First-principles data

With r2SCAN+rVV10, we obtain for the reaction Si-C + CH3OH → Si-OCH3 + H-C of one molecule with one Si-C bond in amorphous SiBCN with 8% H (modelled as Si28B24N54C8H10) (at one 1.9 Å bond picked as typical, with the attacked Si bonded to 3 N and 1 C, and the leaving C to 2 B and 2 Si at angles of 99°, 107° and 119° to the bond, at the transition state) (remark: the glass is a bond-switching model; other bonds change too; the highest of 2 saddles) an imaginary normal-mode frequency with the remainder of the glass matrix immobilized of 765 cm-1, a d(Si–C) between the attacked and leaving atoms of 2.10 Å, a d(Si–O) between the attacked atom and the O from the molecule of 1.82 Å, a separation between the incoming molecule's O and the transferred H of 1.32 Å and a C···H distance (leaving atom to transferred atom) of 1.29 Å. With r2SCAN+rVV10, we obtain for the reaction Si-Si + HCl → Si-Cl + H-Si of one molecule with one Si-Si bond in hydrogenated amorphous Si network (H12Si108) in which 10% of the atoms are H (at one 2.33 Å bond picked for a low transition state, with the attacked Si bonded to 4 Si, and the leaving Si to 4 Si at angles of 89°, 111° and 134° to the bond, at the transition state) (remark: a learned potential made the glass; other bonds change too) an imaginary normal-mode frequency with the remainder of the glass matrix immobilized of 367 cm-1, a separation between the attacked Si and the departing Si of 2.53 Å, a d(Si–Cl) between the attacked atom and the Cl from the molecule of 2.99 Å, a separation between the incoming molecule's Cl and the transferred H of 1.94 Å and a Si···H distance (leaving atom to transferred atom) of 1.73 Å. Calculations on the reaction Si-O + HF → Si-F + H-O of one molecule with one Si-O bond in amorphous CaMgSi2O6 (at one 1.62 Å bond picked for a low transition state, with the attacked Si bonded to 4 O, and the leaving O to 1 Si and 2 Mg at angles of 110° and 120° to the bond, at the transition state) with r2SCAN+rVV10 (remark: a learned potential made the glass; other bonds change too; the highest of 2 saddles; the attacked bond doesn't fully break) yield an imaginary normal-mode frequency with the remainder of the glass matrix immobilized of 472 cm-1, a d(Si–O) between the attacked and leaving atoms of 1.61 Å, a d(Si–F) between the attacked atom and the F from the molecule of 2.83 Å, a separation between the incoming molecule's F and the transferred H of 0.96 Å and an O···H distance (leaving atom to transferred atom) of 1.95 Å. Calculations on the reaction Zn-O + NH3 → Zn-NH2 + H-O of one molecule with one Zn-O bond in amorphous-phase Zn2SiO4 (at one 1.98 Å bond picked as typical, with the attacked Zn bonded to 4 O, and the leaving O to 1 Si and 2 Zn at angles of 100° and 121° to the bond, at the transition state) with r2SCAN+rVV10 (remark: a learned potential made the glass; other bonds change too; the attacked bond doesn't fully break) yield an imaginary normal-mode frequency with the remainder of the glass matrix immobilized of 97 cm-1, a d(Zn–O) between the attacked and leaving atoms of 2.31 Å, a d(Zn–N) between the attacked atom and the N from the molecule of 2.10 Å, a separation between the incoming molecule's N and the transferred H of 1.85 Å and an O···H distance (leaving atom to transferred atom) of 0.99 Å. With r2SCAN+rVV10, we obtain for the reaction Zr-O + NH3 → Zr-NH2 + H-O of one molecule with one Zr-O bond in amorphous-phase ZrSiO4 (at one 2.24 Å bond picked as typical, with the attacked Zr bonded to 6 O, and the leaving O to 1 Si and 2 Zr at angles of 106° and 129° to the bond, at the transition state) (remark: a learned potential made the glass; other bonds change too; the attacked bond doesn't fully break) an imaginary normal-mode frequency with the remainder of the glass matrix immobilized of 577 cm-1, a d(Zr–O) between the attacked and leaving atoms of 3.25 Å, a d(Zr–N) between the attacked atom and the N from the molecule of 2.34 Å, a separation between the incoming molecule's N and the transferred H of 1.73 Å and an O···H distance (leaving atom to transferred atom) of 0.98 Å. With r2SCAN+rVV10, we obtain for the reaction Si-H + HCl → Si-Cl + H2 of one molecule with one Si-H bond in hydrogenated amorphous silicon carbon nitride (SiCN:H) with 21 at.% H (model composition Si46N32C26H28) (at one 1.49 Å bond picked for a low transition state, with the attacked Si bonded to 1 H and 3 C, and the leaving H to 1 Si, at the transition state) (remark: the glass is a bond-switching model) an imaginary normal-mode frequency with the remainder of the glass matrix immobilized of 519 cm-1, a d(Si–H) between the attacked and leaving atoms of 1.78 Å, a d(Si–Cl) between the attacked atom and the Cl from the molecule of 2.92 Å, a separation between the incoming molecule's Cl and the transferred H of 1.81 Å and a distance of the transferred hydrogen atom from the leaving hydrogen atom of 0.85 Å. Calculations on the reaction Zn-O + H2S → Zn-SH + H-O of one molecule with one Zn-O bond in amorphous-phase InGaZnO4 (at one 1.97 Å bond picked for a low transition state and for a low product, with the attacked Zn bonded to 4 O, and the leaving O to 2 Zn and 2 In at angles of 84°, 113° and 166° to the bond, at the transition state) with r2SCAN+rVV10 (remark: a learned potential made the glass; other bonds change too; the attacked bond doesn't fully break) yield an imaginary normal-mode frequency with the remainder of the glass matrix immobilized of 579 cm-1, a d(Zn–O) between the attacked and leaving atoms of 2.03 Å, a d(Zn–S) between the attacked atom and the S from the molecule of 2.90 Å, a separation between the incoming molecule's S and the transferred H of 1.51 Å and an O···H distance (leaving atom to transferred atom) of 1.52 Å. With r2SCAN+rVV10, we obtain for the reaction Na-O + H2 → Na-H + H-O of one molecule with one Na-O bond in amorphous-phase Na2Si2O5 (at one 2.23 Å bond picked as typical, with the attacked Na bonded to 5 O, and the leaving O to 1 Si and 3 Na at angles of 97°, 97° and 134° to the bond, at the transition state) (remark: a learned potential made the glass; other bonds change too; the attacked bond doesn't fully break) an imaginary normal-mode frequency with the remainder of the glass matrix immobilized of 251 cm-1, a d(Na–O) between the attacked and leaving atoms of 2.83 Å, an internuclear distance r between the target sodium and the molecule's hydrogen atom that attacks it of 2.10 Å, a d(H_attacking–H_transferred) of 2.48 Å and an O···H distance (leaving atom to transferred atom) of 0.97 Å. With r2SCAN+rVV10, we obtain for the reaction Ga-O + NH3 → Ga-NH2 + H-O of one molecule with one Ga-O bond in amorphous Ga2O3 (at one 1.78 Å bond picked for a low transition state, with the attacked Ga bonded to 4 O, and the leaving O to 2 Ga at an angle of 140° to the bond, at the transition state) (remark: a learned potential made the glass; other bonds change too; the attacked bond doesn't fully break) an imaginary normal-mode frequency with the remainder of the glass matrix immobilized of 779 cm-1, a d(Ga–O) between the attacked and leaving atoms of 1.89 Å, a d(Ga–N) between the attacked atom and the N from the molecule of 2.24 Å, a separation between the incoming molecule's N and the transferred H of 1.22 Å and an O···H distance (leaving atom to transferred atom) of 1.26 Å. With r2SCAN+rVV10, we obtain for the reaction Al-O + HBr → Al-Br + H-O of one molecule with one Al-O bond in amorphous Al2SiO5 (at one 2.09 Å bond picked for a low transition state, with the attacked Al bonded to 5 O, and the leaving O to 1 Si and 2 Al at angles of 92° and 132° to the bond, at the transition state) (remark: a learned potential made the glass) an imaginary normal-mode frequency with the remainder of the glass matrix immobilized of 294 cm-1, a d(Al–O) between the attacked and leaving atoms of 2.63 Å, a d(Al–Br) between the attacked atom and the Br from the molecule of 2.55 Å, a separation between the incoming molecule's Br and the transferred H of 1.57 Å and an O···H distance (leaving atom to transferred atom) of 1.50 Å. Calculations on the reaction Ge-Se + NH3 → Ge-NH2 + H-Se of one molecule with one Ge-Se bond in amorphous-phase GeSe (at one 2.4 Å bond picked as typical, with the attacked Ge bonded to 2 Se and 2 Ge, and the leaving Se to 2 Ge at an angle of 94° to the bond, at the transition state) with r2SCAN+rVV10 (remark: a learned potential made the glass; other bonds change too; a higher saddle may lie on the way) yield an imaginary normal-mode frequency with the remainder of the glass matrix immobilized of 454 cm-1, a d(Ge–Se) between the attacked and leaving atoms of 4.18 Å, a d(Ge–N) between the attacked atom and the N from the molecule of 1.86 Å, a separation between the incoming molecule's N and the transferred H of 1.96 Å and a Se···H distance (leaving atom to transferred atom) of 1.49 Å. Calculations on the reaction Sr-O + NH3 → Sr-NH2 + H-O of one molecule with one Sr-O bond in amorphous-phase SrTiO3 (at one 2.61 Å bond picked for a low product, with the attacked Sr bonded to 8 O, and the leaving O to 1 Ti and 3 Sr at angles of 87°, 104° and 159° to the bond, at the transition state) with r2SCAN+rVV10 (remark: a learned potential made the glass; other bonds change too; the attacked bond doesn't fully break) yield an imaginary normal-mode frequency with the remainder of the glass matrix immobilized of 897 cm-1, a d(Sr–O) between the attacked and leaving atoms of 2.68 Å, a d(Sr–N) between the attacked atom and the N from the molecule of 2.79 Å, a separation between the incoming molecule's N and the transferred H of 1.30 Å and an O···H distance (leaving atom to transferred atom) of 1.23 Å.